Calculations on an O atom (bonded to 1 In and 2 Ga; to 1 In, 2 Ga and 1 Zn without the defect; 3.44 Å from the defect) at interstitial H (charge +1; as a hydroxyl; nearest metals Ga at 2.2 Å, Zn at 2.4 Å, Ga at 2.7 Å, In at 2.8 Å and In at 2.9 Å) in amorphous In-Ga-Zn oxide (In:Ga:Zn = 1:4:1) with r2SCAN (remark: such values missed their lab check; a learned potential made the glass) yield a quadrupole coupling C_Q of ¹⁷O of 5.34 MHz and a field-gradient asymmetry η of 0.57.
Calculations on an O atom (bonded to 3 Ga; 2.91 Å from the defect) at an O vacancy (charge 0; the missing O was bonded to 3 Ga; nearest metals Ga at 1.6 Å, Ga at 1.7 Å, Ga at 2.3 Å, Ga at 2.9 Å and Ga at 3.1 Å) in amorphous In-Ga oxide (In:Ga = 1:2) with LAK on r2SCAN geometries (remark: such values missed their lab check; a learned potential made the glass) yield a quadrupole coupling C_Q of ¹⁷O of 5.49 MHz.
Calculations on an O atom (bonded to 3 Ga; 3.53 Å from the defect) (the lower in coupling of 2 such) at interstitial H (charge -1; as a hydroxyl; nearest metals Ga at 2.4 Å, Ga at 2.6 Å, Ga at 2.7 Å, Zn at 3.0 Å and Ga at 3.2 Å) in amorphous Ga-Zn oxide (Ga:Zn = 5:1) with LAK on r2SCAN geometries (remark: such values missed their lab check; a learned potential made the glass; metals trap two of the electrons) yield a quadrupole coupling C_Q of ¹⁷O of 4.51 MHz.
With LAK on r2SCAN geometries, we obtain for an O atom (bonded to 1 In, 1 Ga and 2 Zn at 1.86 to 2.44 Å) in a-InGaZnO (In:Ga:Zn = 3:2:1) (quenched structure 7, no defects) (remark: such values missed their lab check; a learned potential made the glass) a quadrupole coupling C_Q of ¹⁷O of -1.56 MHz.
With r2SCAN, we obtain for an O atom (bonded to 3 Ga; 1.93 Å from the defect) at an O vacancy (charge 0; the missing O was bonded to 2 In and 2 Ga; nearest metals Ga at 1.0 Å, Ga at 2.2 Å, In at 2.2 Å, In at 2.8 Å and Ga at 3.2 Å) in amorphous oxide of In and Ga in the atomic ratio 1:5 (remark: such values missed their lab check; a learned potential made the glass) a quadrupole coupling C_Q of ¹⁷O of 5.77 MHz and a field-gradient asymmetry η of 0.41.
With LAK on r2SCAN geometries, we obtain for an O atom (bonded to 2 Ga and 1 Zn; 3.18 Å from the defect) at an O vacancy (charge +2; the missing O was bonded to 2 Ga and 1 Zn; nearest metals Ga at 2.3 Å, Zn at 2.3 Å, Ga at 2.4 Å, Ga at 3.1 Å and Ga at 3.4 Å) in amorphous oxide of Ga and Zn in the atomic ratio 2:1 (remark: such values missed their lab check; a learned potential made the glass) a quadrupole coupling C_Q of ¹⁷O of 4.87 MHz.
With LAK on r2SCAN geometries, we obtain for an O atom (bonded to 1 Ga and 2 Zn; 2.81 Å from the defect) at an O vacancy with one H 2.5 Å away (charge -1; as H on metal; the missing O was bonded to 2 Ga and 1 Zn; the metals nearest to the vacant site are Ga at 1.4 Å, Zn at 1.6 Å, Ga at 2.9 Å, Ga at 3.4 Å and Zn at 3.4 Å) in a-InGaZnO (In:Ga:Zn = 2:3:1) (remark: such values missed their lab check; a learned potential made the glass; metals trap two of the electrons, and in HSE06 such forms are almost never as stable as charge +1) a quadrupole coupling C_Q of ¹⁷O of 5.03 MHz.
Calculations on an O atom (bonded to 4 Zn; 3.05 Å from the defect) at an O vacancy with two H 4.1 and 4.2 Å away (charge 0; as two H on metals; the missing O was bonded to 4 In; the metals nearest to the vacant site are In at 2.3 Å, In at 2.6 Å, In at 2.6 Å, In at 2.8 Å and Zn at 3.0 Å) in amorphous oxide of In and Zn in the atomic ratio 1:2 with r2SCAN (remark: such values missed their lab check; a learned potential made the glass) yield a quadrupole coupling C_Q of ¹⁷O of 2.68 MHz and a field-gradient asymmetry η of 0.46.
Calculations on an O atom (bonded to 1 In and 3 Zn at 1.92 to 2.18 Å) in amorphous oxide of In and Zn in the atomic ratio 2:1 (quenched structure 4, no defects) with LAK on r2SCAN geometries (remark: such values missed their lab check; a learned potential made the glass; the sign means little, as η is near 1) yield a quadrupole coupling C_Q of ¹⁷O of -2.29 MHz.
Calculations on an O atom (bonded to 1 Ga and 3 Zn at 1.84 to 2.11 Å) in amorphous oxide of Ga and Zn in the atomic ratio 1:5 (quenched structure 3, no defects) with LAK on r2SCAN geometries (remark: such values missed their lab check; a learned potential made the glass) yield a quadrupole coupling C_Q of ¹⁷O of 2.17 MHz.